At the HSE06 level, Ca5In [P4/mmm, tetragonal] shows a density of states N(E) averaged over approximately EF ± 0.4 eV of 0.711 states/eV per atom.

At the HISS level, a neutral zirconium vacancy defect in ordered Zr0.25Ti0.75Si0.875Ge0.125 [Cm, monoclinic] (32-atom simulation cell) shows a density of states N(E) averaged over approximately EF ± 0.4 eV of 0.333 states/eV per atom.

According to PBEsol, a tellurium substitutional on antimony (site 1 of 4) in Al6AsNSb4 [C2, monoclinic] (dopant: Te, 6.25%) has a density of states N(E) averaged over approximately EF ± 0.4 eV of 0.126 states/eV per atom.

According to r²SCAN, a gallium substitutional on boron in B2Co3Zr [P6/mmm, hexagonal] (substituted fraction x = 1/12) has a density of states N(E) averaged over approximately EF ± 0.4 eV of 0.475 states/eV per atom.

At the r²SCAN level, a neutral scandium vacancy defect in CoGa10NiSc2 [P4/mmm, tetragonal] (28-atom simulation cell) shows a density of states N(E) averaged over approximately EF ± 0.4 eV of 0.322 states/eV per atom.

At the r²SCAN level, a neutral tin vacancy defect in Ni2SnTi2 [P42/mnm, tetragonal] (40-atom simulation cell) shows a density of states N(E) averaged over approximately EF ± 0.4 eV of 0.641 states/eV per atom.

At the r²SCAN level, Ge3OZr5 [P63/mcm, hexagonal] shows a density of states N(E) averaged over approximately EF ± 0.4 eV of 0.411 states/eV per atom.

According to vdW-DF-cx, a neutral Mn-on-Pd antisite (site 3 of 3) in MnPd5 [Amm2] (36-atom cell) has a density of states N(E) averaged over approximately EF ± 0.4 eV of 1.098 states/eV per atom, a near-EF spin polarization of 2.53 %, a net spin magnetization integrated over the cell of 4.772 Bohr magnetons and a largest on-site spin moment of 3.798 Bohr magnetons.

According to HISS, a sulfur substitutional on carbon in tetragonal yttrium dicarbide [I4/mmm, tetragonal] (dopant: S, 10%) has a density of states N(E) averaged over approximately EF ± 0.4 eV of 0.167 states/eV per atom.

According to BEEF-vdW, As3Nb4P3Ta2 [Cm, monoclinic] has a density of states N(E) averaged over approximately EF ± 0.4 eV of 0.261 states/eV per atom.

At the WC level, Sr3FeN3 [P63/m] shows a density of states N(E) averaged over approximately EF ± 0.4 eV of 0.343 states/eV per atom and a largest on-site spin moment of 1.659 Bohr magnetons.

According to HSEsol, a gold substitutional on iridium (next to 6 Ir, 2 Ru and 5 Si) in Ir3RuSi2 [Pmc21, orthorhombic] (substituted fraction x = 1/12) has a density of states N(E) averaged over approximately EF ± 0.4 eV of 0.308 states/eV per atom.

At the HSE06 level, a sodium substitutional on aluminum in NiAs-type aluminium arsenide (dopant: Na, 6.25%) shows a density of states N(E) averaged over approximately EF ± 0.4 eV of 0.280 states/eV per atom.

At the HSE06+D3(BJ) level, a bromine substitutional on tellurium in Mo3Se7TaTe [P3m1, trigonal] (substituted fraction x = 1/4) (remark: doubtful: the cells may differ in a second way, such as a distortion that only some of them made, so their differences needn't come from the stated change) shows a density of states N(E) averaged over approximately EF ± 0.4 eV of 0.145 states/eV per atom.

According to rev-vdW-DF2, B4HfIr3 [P-3, trigonal] has a density of states N(E) averaged over approximately EF ± 0.4 eV of 0.255 states/eV per atom.

According to r²SCAN, SnV4W4 [Imm2, orthorhombic] has a density of states N(E) averaged over approximately EF ± 0.4 eV of 0.868 states/eV per atom.

At the PBEsol level, a tungsten substitutional on molybdenum in MoPd6Zn [P4/mmm, tetragonal] (substituted fraction x = 1/4) shows a density of states N(E) averaged over approximately EF ± 0.4 eV of 0.594 states/eV per atom.

According to PBEsol, RhTa2Ti8 [P-1, triclinic] has a density of states N(E) averaged over approximately EF ± 0.4 eV of 1.387 states/eV per atom.

According to r²SCAN, Sc4C2SSe [P-6m2] has a density of states N(E) averaged over approximately EF ± 0.4 eV of 0.066 states/eV per atom.

According to rev-vdW-DF2, an antimony substitutional on tin in Al3La3RhSn2 [P31m, trigonal] (substituted fraction x = 1/6) has a density of states N(E) averaged over approximately EF ± 0.4 eV of 0.472 states/eV per atom.

According to optB88-vdW, cubic perovskite BaNbO3 [Pm-3m] (remark: doubtful) has a density of states N(E) averaged over approximately EF ± 0.4 eV of 0.289 states/eV per atom.

At the BEEF-vdW level, an indium substitutional on antimony in A15 SbV3 (substituted fraction x = 1/8) shows a density of states N(E) averaged over approximately EF ± 0.4 eV of 1.042 states/eV per atom.

According to LDA, Ta substituting for V (6-fold site) in Ti2V3C4 [C2/m] (1 in 9) has a density of states N(E) averaged over approximately EF ± 0.4 eV of 0.429 states/eV per atom.

According to PBEsol, a neutral tin vacancy defect in ordered Ta0.5Nb0.5Sn2 [I4/mcm, tetragonal] (24-atom simulation cell) has a density of states N(E) averaged over approximately EF ± 0.4 eV of 0.598 states/eV per atom.

According to LDA, a tungsten substitutional on titanium (site 2 of 2) in N2Ti4Zr [R-3m, rhombohedral] (substituted fraction x = 1/16) has a density of states N(E) averaged over approximately EF ± 0.4 eV of 0.899 states/eV per atom.

According to PBEsol+SOC, a copper substitutional on silver in AgCa2Ga3Ge4 [P-4m2, tetragonal] (dopant: Cu, 25%) has a density of states N(E) averaged over approximately EF ± 0.4 eV of 0.298 states/eV per atom.

According to LAK, a neutral boron vacancy defect in BNbSe [R-3m, rhombohedral] (24-atom simulation cell) has a density of states N(E) averaged over approximately EF ± 0.4 eV of 0.270 states/eV per atom.

At the r²SCAN level, a cadmium substitutional on gallium in CoGa2Mn [I4/mmm, tetragonal] (substituted fraction x = 1/16) (remark: doubtful: it relaxed to a cell whose proportions differ from the given one's by over 8%) shows a density of states N(E) averaged over approximately EF ± 0.4 eV of 0.422 states/eV per atom, a net spin magnetization integrated over the cell of 0.002 Bohr magnetons and a largest on-site spin moment of 3.616 Bohr magnetons.

At the HSE06 level, PtNi2Ga [I-4m2] shows a density of states N(E) averaged over approximately EF ± 0.4 eV of 0.739 states/eV per atom.

According to HISS, a phosphorus substitutional on nitrogen (site 2 of 3) in CN2Nb3 [P-6m2, hexagonal] (substituted fraction x = 1/16) has a density of states N(E) averaged over approximately EF ± 0.4 eV of 0.329 states/eV per atom.

At the PBEsol level, a tin substitutional on indium (site 2 of 2) in In3La9N2 [P-3m1, trigonal] (substituted fraction x = 1/6) shows a density of states N(E) averaged over approximately EF ± 0.4 eV of 0.908 states/eV per atom.

According to r2SCAN-L, a neutral yttrium vacancy defect in Mg5Y [R32, rhombohedral] (24-atom simulation cell) has a density of states N(E) averaged over approximately EF ± 0.4 eV of 0.605 states/eV per atom.